Calculations on CSbZr$_{2}$ [P6$_{3}$/mmc, #194] with r2SCAN meta-GGA yield an unscreened free-electron (Drude) plasma energy of 4.87 eV, a lowest principal unscreened plasma frequency of 4.16 eV, a lowest-energy plasmon of 18.20 eV, a negative of the ratio of the real to the imaginary part of the permittivity at 633 nm of 0.28, a solar absorptivity of the opaque material of 43 % and a visible transmittance T$_{vis}$ at a film thickness of 10 nm of 33 %.

Calculations on B$_{6}$CaPt$_{12}$ [R$\bar{3}$m, #166] with r2SCAN meta-GGA yield an unscreened free-electron (Drude) plasma energy of 3.33 eV, a lowest principal unscreened plasma frequency of 2.94 eV, a solar absorptivity of the opaque material of 44 %, a visible transmittance T$_{vis}$ at a film thickness of 10 nm of 26 %, a width of the energy range where the principal components of Re ε differ in sign of 0.00 eV and an average interband dielectric loss factor ε″ over the 800–2500 nm band of 36.

With r2SCAN meta-GGA, we obtain for AgAuCuPt [P4mm, #99] an unscreened free-electron (Drude) plasma energy of 6.83 eV, a lowest principal unscreened plasma frequency of 6.04 eV, a negative of the ratio of the real to the imaginary part of the permittivity at 633 nm of 0.62, a solar absorptivity of the opaque material of 30 %, a visible transmittance T$_{vis}$ at a film thickness of 10 nm of 27 % and a width of the energy range where the principal components of Re ε differ in sign of 0.00 eV.

With r2SCAN meta-GGA, we obtain for AlIr$_{4}$Mg$_{3}$ [P4/mmm, #123] an unscreened free-electron (Drude) plasma energy of 7.26 eV, a lowest principal unscreened plasma frequency of 5.78 eV, a lowest-energy plasmon of 19.43 eV, a negative of the ratio of the real to the imaginary part of the permittivity at 633 nm of 0.41, a solar absorptivity of the opaque material of 31 % and a visible transmittance T$_{vis}$ at a film thickness of 10 nm of 37 %.

Calculations on As$_{2}$HfTi$_{2}$ [P4/mbm, #127] with r2SCAN meta-GGA yield an unscreened free-electron (Drude) plasma energy of 2.52 eV, a lowest principal unscreened plasma frequency of 2.40 eV, a lowest-energy plasmon of 19.58 eV, a negative of the ratio of the real to the imaginary part of the permittivity at 633 nm of 0.01, a solar absorptivity of the opaque material of 45 % and a visible transmittance T$_{vis}$ at a film thickness of 10 nm of 26 %.

Calculations on Ca$_{5}$Ga$_{5}$Sn [P$\bar{6}$m2, #187] with r2SCAN meta-GGA yield an unscreened free-electron (Drude) plasma energy of 2.65 eV, a lowest principal unscreened plasma frequency of 2.41 eV, a lowest-energy plasmon of 12.50 eV, a negative of the ratio of the real to the imaginary part of the permittivity at 633 nm of 0.06, a solar absorptivity of the opaque material of 43 % and a visible transmittance T$_{vis}$ at a film thickness of 10 nm of 21 %.

Calculations on Ge$_{2}$SbSe$_{3}$Y$_{6}$ [C2/m, #12] with r2SCAN+rVV10 yield an unscreened free-electron (Drude) plasma energy of 3.17 eV, a lowest principal unscreened plasma frequency of 3.00 eV, a lowest-energy plasmon of 0.81 eV, an energy width of the transparent range above the plasmon of 0.00 eV, a solar absorptivity of the opaque material of 63 % and a visible transmittance T$_{vis}$ at a film thickness of 10 nm of 43 %.

With r2SCAN meta-GGA, we obtain for Nb$_{4}$Si$_{5}$V$_{2}$ [Ibam, #72] an unscreened free-electron (Drude) plasma energy of 2.65 eV, a lowest principal unscreened plasma frequency of 2.00 eV, a lowest-energy plasmon of 21.06 eV, a solar absorptivity of the opaque material of 44 %, a visible transmittance T$_{vis}$ at a film thickness of 10 nm of 23 % and a width of the energy range where the principal components of Re ε differ in sign of 0.00 eV.

Calculations on CoPdTiZn [P4mm, #99] with r2SCAN meta-GGA yield an unscreened free-electron (Drude) plasma energy of 4.36 eV, a lowest principal unscreened plasma frequency of 3.54 eV, a lowest-energy plasmon of 12.94 eV, a solar absorptivity of the opaque material of 46 %, a visible transmittance T$_{vis}$ at a film thickness of 10 nm of 22 % and a width of the energy range where the principal components of Re ε differ in sign of 0.00 eV.

Calculations on As$_{2}$Ir$_{2}$La [P4/nmm, #129] with r2SCAN meta-GGA yield an unscreened free-electron (Drude) plasma energy of 3.34 eV, a lowest principal unscreened plasma frequency of 2.94 eV, a lowest-energy plasmon of 17.76 eV, a solar absorptivity of the opaque material of 51 %, a visible transmittance T$_{vis}$ at a film thickness of 10 nm of 29 % and a width of the energy range where the principal components of Re ε differ in sign of 0.00 eV.

With r2SCAN meta-GGA, we obtain for InPd$_{2}$SiSr [P4/nmm, #129] an unscreened free-electron (Drude) plasma energy of 4.98 eV, a lowest principal unscreened plasma frequency of 4.16 eV, a lowest-energy plasmon of 12.80 eV, a negative of the ratio of the real to the imaginary part of the permittivity at 633 nm of 1.3, a solar absorptivity of the opaque material of 30 % and a visible transmittance T$_{vis}$ at a film thickness of 10 nm of 45 %.

Calculations on YPt2In3 [P6/mmm] with r2SCAN meta-GGA yield an unscreened free-electron (Drude) plasma energy of 5.61 eV, a lowest principal unscreened plasma frequency of 5.48 eV, a lowest-energy plasmon of 12.14 eV, a negative of the ratio of the real to the imaginary part of the permittivity at 633 nm of 0.00, a solar absorptivity of the opaque material of 40 % and a visible transmittance T$_{vis}$ at a film thickness of 10 nm of 32 %.